First-principles data

1. MgZn3Se4 in I-42m: r²SCAN hydrogenic donor ionization energy E<sub>D</sub> 29.1 meV, hydrogenic donor radius 28.3 Å, ε<sub>static</sub> (point-charge screening) 8.7
2. GaSnS<sub>3</sub> in P-31m: r²SCAN+rVV10 hydrogenic donor ionization energy E<sub>D</sub> 10.6 meV, hydrogenic donor radius 42.3 Å, ε<sub>static</sub> (point-charge screening) 16.4
3. Cu<sub>2</sub>ZnSiSe<sub>2</sub>S<sub>2</sub> in C2: r²SCAN hydrogenic donor ionization energy E<sub>D</sub> 27.5 meV, hydrogenic donor radius 26.6 Å, ε<sub>static</sub> (point-charge screening) 9.8
4. lapieite (CuNiSbS<sub>3</sub>): r²SCAN hydrogenic donor ionization energy E<sub>D</sub> 12.0 meV, hydrogenic donor radius 22.7 Å, ε<sub>static</sub> (point-charge screening) 26.4
5. Mg2InPN4 in Pmn21: r²SCAN hydrogenic donor ionization energy E<sub>D</sub> 56.2 meV, hydrogenic donor radius 14.0 Å, ε<sub>static</sub> (point-charge screening) 9.1